First-principles data

TiO2-II (Pbcn), +5.4% shear strain between [001] and [100] | HISS | computed direct gap Eg,dir 4.985 eV; vs lab value: unstrained TiO2 (anatase, I41/amd): smallest direct gap 3.5 eV
lithium metatitanate (Li₂TiO₃) (#65) | TPSS | computed direct gap Eg,dir 2.938 eV
Al₃NAs₂ (#119), under 12 GPa | HSEsol | computed direct gap Eg,dir 1.310 eV
tellurium disulfide (TeS₂) (#166) | M08-HX | computed direct gap Eg,dir 2.941 eV